DFT results

| Formula | System | Functional | Remark | Result |
|---|---|---|---|---|
| a-SiO<sub>2</sub> (4.1 OH/nm²) | reaction O-H* + Si(nBu)(OH)3 → O-Si(nBu)(OH)2* + H2O (Si(nBu)(OH)3 = butyltrihydroxysilane), in-plane cell area 1.45 nm², pressure of the gas 10 Pa | transition-state theory on HSE06-D3(BJ)//r²SCAN+rVV10 | r2SCAN+rVV10 missed its lab check on sticking probabilities; one patch of a glass that a learned potential made; the slab has a lower form; with estimated vibrations | Arrhenius activation energy of the reaction from the adsorbed state at 250 °C 1.25 eV; log10(k_−1/s⁻¹) for the reverse step at 250 °C -2.9; log10 of the reaction probability per surface collision at 250 °C -6.8 |
| amorphous MoO3 with 4.1 OH per nm² (a model of molybdenum's native oxide) | reaction O-H* + MoCl5 → O-MoCl4* + HCl at a full inhibitor layer of acetic acid (bound by AcOH + OH* → C2H3O2* + H2O; 4.1 per nm²), less one molecule per cell,, 1.46 nm² cell, gas at 10 Pa | transition-state theory on HSE06-D3(BJ)//r²SCAN+rVV10 | not checked against measurements; a structure isn't fully relaxed; from a constrained structure, not a true saddle; one patch of a glass that a learned potential made; the products lie above the transition state; the reference layer relaxed to a lower form; with estimated vibrations | log10 of the reaction probability per surface collision at 400 °C -1.2 |
| a-Al<sub>2</sub>O<sub>3</sub> (F coverage: 7.2 nm⁻²) | bis(ethylcyclopentadienyl)ruthenium adsorbed on a full inhibitor layer of aniline (bound by aniline → aniline*; 0.9 per nm²), in-plane cell area 1.11 nm², pressure of the gas 10 Pa | transition-state theory on optB88-vdW//r²SCAN+rVV10 | not checked against measurements; one patch of a glass that a learned potential made; the slab has a lower form; with estimated vibrations | log10 θ<sub>eq</sub> of the intact molecule at 250 °C, neglecting reactions -4.4 |
| pristine Mo(110) | reaction [C5H13O2Si]* + Mo(CO)6 → [C5H13O2Si]Mo(CO)5* + CO at a full inhibitor layer of trimethoxy(propyl)silane (bound by Si(nPr)(OMe)3 → SiC5H13O2* + CH2O* + ½ H2; 2.0 per nm²), in-plane cell area 1.54 nm², pressure of the gas 10 Pa | transition-state theory on optB88-vdW//r²SCAN+rVV10 | not checked against measurements; from a constrained structure, not a true saddle; the top may be a constrained point on the way into the layer; with estimated vibrations | log10 of the rate constant from the adsorbed state in s⁻¹ at 250 °C 1.0; log10 of the reaction probability per surface collision at 250 °C -10.0 |
| bare Cu(111) | reaction Co(iPr-amd)2 → C16H33CoN4* + H* (by C-H scission; Co(iPr-amd)2 = bis(N,N'-diisopropylacetamidinato)cobalt), 1.48 nm² cell | RPBE//r²SCAN+rVV10 | r2SCAN+rVV10 missed its lab check on barriers | E<sub>TS</sub> relative to the separated reactants 2.99 eV |
| clean TiN(100) surface | reaction [C4H10N]* + Mo(CO)6 → [C4H10N]Mo(CO)5* + CO at a full inhibitor layer of butylamine (bound by BuNH2 → C4H10N* + ½ H2; 5.6 per nm²), less one molecule per cell,, in-plane cell area 1.78 nm², pressure of the gas 10 Pa | transition-state theory on optB88-vdW//r²SCAN+rVV10 | not checked against measurements; from a constrained structure, not a true saddle; with estimated vibrations | log10 of the net rate per site in s⁻¹ at 150 °C, for this reaction in the absence of competing ones -17.1; log10 of the net rate per site in s⁻¹ at 250 °C, for this reaction in the absence of competing ones -14.2; log10 of the net rate per site in s⁻¹ at 350 °C, for this reaction in the absence of competing ones -12.2 |
| a-HfO<sub>2</sub> (6.7 OH/nm²) | reaction C4H11O3Si* + H* → Si(nBu)(OH)3 at a full inhibitor layer of butyltrihydroxysilane (bound by Si(nBu)(OH)3 + OH* → SiC4H11O3* + H2O; 4.2 per nm²), 1.19 nm² surface unit cell | transition-state theory on HSE06-D3(BJ)//r²SCAN+rVV10 | r2SCAN+rVV10 missed its lab check on layers' densities and losses; one patch of a glass that a learned potential made; the loss may only thin the layer; the reference surface relaxed to a lower form | log10 of the net rate per site in s⁻¹ at 150 °C, for this reaction in the absence of competing ones -6.5; log10 of the net rate per site in s⁻¹ at 250 °C, for this reaction in the absence of competing ones -1.2; log10 of the net rate per site in s⁻¹ at 350 °C, for this reaction in the absence of competing ones 2.4; log10 of the net rate per site in s⁻¹ at 450 °C, for this reaction in the absence of competing ones 5.0 |
| pristine Ru(0001) | reaction C3H8ClSi* → CH2* + C2H6ClSi* at a full inhibitor layer of chlorotrimethylsilane (bound by SiMe3Cl → SiC3H8Cl* + ½ H2; 2.5 per nm²), 1.57 nm² surface unit cell | transition-state theory on rev-vdW-DF2//r²SCAN+rVV10 | r2SCAN+rVV10 missed its lab check on layers' densities and losses; some of the layer's molecules broke further as it was packed; the products may lie far above their lowest places; with estimated vibrations | log10(k_−1/s⁻¹) for the reverse step at 250 °C 10.1 |
| a-Si<sub>2</sub>N<sub>2</sub>O (NH<sub>2</sub>: 1.7 nm⁻², OH: 3.4 nm⁻², NH: 3.4 nm⁻²) | reaction O-H* + Hf(OtBu)4 → O-Hf(OtBu)3* + tBuOH (Hf(OtBu)4 = tetrakis(tert-butoxo)hafnium), in-plane cell area 1.18 nm², pressure of the gas 10 Pa | transition-state theory on HSE06-D3(BJ)//r²SCAN+rVV10 | r2SCAN+rVV10 missed its lab check on sticking probabilities; a lower, reacted state exists; crowded by its periodic images; its edge-sharing tetrahedra may be unusually reactive; one patch of a glass that a learned potential made; the slab has a lower form | Arrhenius activation energy of the reaction from the adsorbed state at 250 °C 0.26 eV; log10 of the rate constant from the adsorbed state in s⁻¹ at 250 °C 10.1; log10(k_−1/s⁻¹) for the reverse step at 250 °C 11.6; log10 of the reaction probability per surface collision at 250 °C -0.7 |
| pristine Co(0001) | MoCl5 adsorbed on a full inhibitor layer of butanal (bound by butanal → C4H7O* + ½ H2; 6.1 per nm²), less one molecule per cell,, 1.47 nm² surface unit cell | transition-state theory on r²SCAN+rVV10 | not checked against measurements; it binds more strongly between the inhibitors; the adsorbed precursor is ionized, so this holds only at about one per cell; the inhibitors move aside, over an unknown barrier; the reference layer relaxed to a lower form; with estimated vibrations | Arrhenius activation energy of molecular desorption at 400 °C 1.20 eV; log10 of the prefactor of molecular desorption in s⁻¹ at 400 °C 16.8; common logarithm of k<sub>des</sub> in s⁻¹ for the molecularly adsorbed species leaving intact at 250 °C 5.3; common logarithm of k<sub>des</sub> in s⁻¹ for the molecularly adsorbed species leaving intact at 400 °C 7.9; common logarithm of k<sub>des</sub> in s⁻¹ for the molecularly adsorbed species leaving intact at 550 °C 9.5 |
| pristine Rh(111) | reaction MoO2Cl2 → MoO2Cl* + Cl* at a full inhibitor layer of (dimethylamino)trimethylsilane (bound by SiMe3(NMe2) → SiC5H14N* + ½ H2; 2.0 per nm²), less one molecule per cell,, in-plane cell area 0.99 nm², pressure of the gas 10 Pa | transition-state theory on rev-vdW-DF2//r²SCAN+rVV10 | not checked against measurements; an upper limit; its electronic state is in doubt; r2SCAN+rVV10's magnetism here may be an artefact; with estimated vibrations | log10 of the net rate per site in s⁻¹ at 250 °C, for this reaction in the absence of competing ones 4.2; log10 of the net rate per site in s⁻¹ at 400 °C, for this reaction in the absence of competing ones 4.1; log10 of the net rate per site in s⁻¹ at 550 °C, for this reaction in the absence of competing ones 2.1 |
| pristine Pt(111) | tricarbonyl(trimethylenemethane)ruthenium adsorbed on a full inhibitor layer of butylphosphonic acid (bound by BuPO3H2 → PC4H10O3* + ½ H2; 4.8 per nm²), 1.67 nm² surface unit cell | r²SCAN+rVV10 | - | shortest C–O distance between the molecule and an inhibitor (C in the molecule, O in the inhibitor) 3.08 Å; z-position of the precursor Ru relative to the top heavy atom of the undisturbed layer 3.9 Å; Q<sub>Bader</sub>(adsorbate) 0.05 e |
| Si0.5Ge0.5(100)-(2×1), with one H on each dimer atom | reaction Ge-H* + Si3H8 → Ge-SiH(SiH3)2* + H2, 1.22 nm² cell, gas at 10 Pa | transition-state theory on ωB97M-V//r²SCAN+rVV10 | r2SCAN+rVV10 missed its lab check on sticking probabilities; one random arrangement of the alloy | log10 of the net rate per site in s⁻¹ at 150 °C, for this reaction in the absence of competing ones -19.9; log10 of the net rate per site in s⁻¹ at 250 °C, for this reaction in the absence of competing ones -16.2; log10 of the net rate per site in s⁻¹ at 350 °C, for this reaction in the absence of competing ones -13.6; log10 of the net rate per site in s⁻¹ at 450 °C, for this reaction in the absence of competing ones -11.7 |
| amorphous InGaZnO4 with 6.9 OH per nm² | reaction RuCp2 → Ru(C5H5)* + C5H5* (RuCp2 = bis(cyclopentadienyl)ruthenium), 1.16 nm² cell, gas at 10 Pa | transition-state theory on rev-vdW-DF2//r²SCAN+rVV10 | this method missed its lab check on sticking probabilities; one patch of a glass that a learned potential made; other bonds change too; the saddle may be that of another motion; the slab has a lower form; with estimated vibrations | log10 of the rate constant from the adsorbed state in s⁻¹ at 250 °C -12.6 |
| bare W(110) | reaction Hf(NMe2)4 → Hf(NMe2)3* + NMe2* (Hf(NMe2)4 = tetrakis(dimethylamido)hafnium) at a full inhibitor layer of 1-octanethiol (bound by OctSH → C8H17S* + ½ H2; 6.1 per nm²), less one molecule per cell,, 1.48 nm² cell, gas at 10 Pa | transition-state theory on rev-vdW-DF2//r²SCAN+rVV10 | not checked against measurements; from a constrained structure, not a true saddle; the inhibitors move aside, over an unknown barrier; with estimated vibrations | log10 of the rate constant from the adsorbed state in s⁻¹ at 250 °C -62.1 |
| amorphous WO3 with 4.1 OH per nm² (a model of tungsten's native oxide), carrying the product of O-H* + Ru(acac)2(CO)2 → O-Ru(acac)(CO)2* + Hacac | reaction Ru(acac)(CO)2* + H2 → RuH(CO)2* + Hacac, 1.46 nm² cell | r²SCAN+rVV10 | one patch of a glass that a learned potential made; the precursor's own reaction is doubtful | bond distance of the new Ru-H bond in the final state 1.55 Å |
| bare Ta(110) | reaction MoF6 → MoF4* + F* + F* (in which further bonds part too), 1.23 nm² cell | r²SCAN+rVV10 | this method missed its lab check on barriers; a higher saddle may lie on the way; a lower path may exist; from a constrained structure, not a true saddle; its electronic state is in doubt; other bonds change too; the adsorbed molecule has a nearly broken bond; the path was followed in a higher electronic state | activation energy from the adsorbed state 0.01 eV |
| clean distorted cubic-phase TaN(100) | (cyclopentadienyl)trimethoxohafnium adsorbed, in-plane cell area 1.54 nm², pressure of the gas 10 Pa | transition-state theory on r²SCAN+rVV10 | not checked against measurements; a structure isn't fully relaxed; the ideal slab's distortion is peculiar to this cell | log10 θ<sub>eq</sub> of the intact molecule at 250 °C, neglecting reactions 0.0 |
| a-Si<sub>3</sub>N<sub>4</sub> with an areal density of 4.3 per nm² for NH<sub>2</sub> and 4.3 per nm² for NH | reaction C2H2N3* + H2O → triazole + OH* at a full inhibitor layer of 1,2,4-triazole (bound by triazole + NH2* → C2H2N3* + NH3; 3.4 per nm²), in-plane cell area 1.16 nm², pressure of the gas 10 Pa | transition-state theory on ωB97M-V//r²SCAN+rVV10 | r2SCAN+rVV10 missed its lab check on layers' densities and losses; its edge-sharing tetrahedra may be unusually reactive; one patch of a glass that a learned potential made; the slab has a lower form | Arrhenius activation energy of the gaseous product's desorption step, 250 °C 0.98 eV; log10 of the desorption rate constant of the gaseous product in s⁻¹ at 250 °C 7.3 |